When MgAlB4 [Immm] is calculated with LDA, the N(E) within ~0.4 eV of E_F is 0.141 states/eV per atom. We ran LDA on ordered Nb₃Al₀.₅Ga₀.₅ [Pm3̄] and found that its N(E) within ~0.4 eV of E_F is 1.240 states/eV per atom. When nickel monoaluminide [Cmmm] (with +1.6% equibiaxial strain applied parallel to (110)) is calculated with LDA, the N(E) within ~0.4 eV of E_F is 0.424 states/eV per atom. We ran PBE on a neutral Si-site vacancy (site 1 of 3) in ordered Sn₀.₁₂₅Si₀.₃₇₅Ge₀.₅ [P3m1] (periodic cell with 32 atoms) and found that its N(E) within ~0.4 eV of E_F is 0.188 states/eV per atom. We ran PBE on Cd₂PbO₄ [I4/mmm] and found that its N(E) within ~0.4 eV of E_F is 0.084 states/eV per atom. We ran PBEsol on B1 hafnium nitride and found that its N(E) within ~0.4 eV of E_F is 0.298 states/eV per atom. We ran r²SCAN on a neutral Mn vacancy in CsCl-type MnHg [Pm-3m] (32-atom cell) and found that its N(E) within ~0.4 eV of E_F is 0.475 states/eV per atom, its degree of spin polarisation around E_F is -2.32 %, its net spin magnetic moment per cell is 4.312 μ_B and its maximum local spin moment is 4.295 μ_B. We ran r²SCAN on a neutral Ca-site vacancy in CaMg₂ [P6₃/mmc] (periodic cell with 36 atoms) and found that its N(E) within ~0.4 eV of E_F is 0.610 states/eV per atom. We ran r²SCAN on neutral interstitial N in nickel nitride [P6₃22] (periodic cell with 24 atoms) and found that its N(E) within ~0.4 eV of E_F is 0.554 states/eV per atom. When Hg substituting for Al (site 1 of 4) in NaZrAl4 [Pm] (1 in 16) is calculated with PBEsol, the N(E) within ~0.4 eV of E_F is 0.478 states/eV per atom. When a neutral Ta-site vacancy (site 1 of 3) in Ta₅MoN₆ [P3̄1m] (periodic cell with 36 atoms) is calculated with PBE, the N(E) within ~0.4 eV of E_F is 0.315 states/eV per atom. We ran r²SCAN+rVV10 on WN [P63mc] and found that its N(E) within ~0.4 eV of E_F is 0.652 states/eV per atom.